Computed values

crystal & space group & method & result \\
\hline
potassium tetrafluoropalladate(II) (K$_2$PdF$_4$) & I4/mmm & DFT (r2SCAN) & D$_{calc}$ 3.62 g cm⁻³; ΔE vs. competing phases 32 meV atom⁻¹; atomization energy per atom 3.69 eV/atom \\
BaFeCu$_5$As$_2$ & Pmm2 & r2SCAN+rVV10 & D$_{calc}$ 7.17 g cm⁻³; ΔE vs. competing phases 50 meV atom⁻¹; atomization energy per atom 4.09 eV/atom; density of states at the Fermi level 0.21 per eV per atom \\
MnFe$_3$Ge$_2$ & Amm2 & DFT (r2SCAN) & D$_{calc}$ 7.94 g cm⁻³; ΔE vs. competing phases 64 meV atom⁻¹; atomization energy per atom 4.21 eV/atom; density of states at the Fermi level 0.35 per eV per atom \\
K4Cu2Sb3Te8 & R-3m & DFT (r2SCAN) & D$_{calc}$ 4.93 g cm⁻³; ΔE vs. competing phases 26 meV atom⁻¹; atomization energy per atom 2.73 eV/atom; density of states at the Fermi level 0.20 per eV per atom \\
Ho$_3$W$_2$B$_{10}$ & C2/m & DFT-PBE & D$_{calc}$ 10.47 g cm⁻³; ΔE vs. competing phases 104 meV atom⁻¹; density of states at the Fermi level 0.20 per eV per atom \\
Sr2InTaO6 & C2/m & DFT (r2SCAN) & D$_{calc}$ 7.00 g cm⁻³; ΔE vs. competing phases -39 meV atom⁻¹; atomization energy per atom 6.07 eV/atom \\
RbF$_2$ & Pa$\bar{3}$ & DFT (r2SCAN) & D$_{calc}$ 3.00 g cm⁻³; ΔE vs. competing phases 72 meV atom⁻¹; atomization energy per atom 2.80 eV/atom \\
Cs$_3$PaO$_4$ & Pmmm & DFT (r2SCAN) & D$_{calc}$ 6.01 g cm⁻³; ΔE vs. competing phases 40 meV atom⁻¹; atomization energy per atom 4.98 eV/atom \\
FeBe & P6$_3$/mmc & DFT-PBE & D$_{calc}$ 5.78 g cm⁻³; ΔE vs. competing phases 92 meV atom⁻¹; atomization energy per atom 4.44 eV/atom; density of states at the Fermi level 0.75 per eV per atom \\
OsMoCl$_8$ & P2 & r2SCAN+U & D$_{calc}$ 3.62 g cm⁻³ \\
EuIrSi & Pnma & DFT (r2SCAN) & D$_{calc}$ 11.09 g cm⁻³; ΔE vs. competing phases 72 meV atom⁻¹; atomization energy per atom 5.48 eV/atom; density of states at the Fermi level 0.99 per eV per atom \\
Na$_3$ScBr$_6$ & P2$_1$/c & DFT-PBE & D$_{calc}$ 3.37 g cm⁻³; ΔE vs. competing phases 19 meV atom⁻¹; atomization energy per atom 3.19 eV/atom \\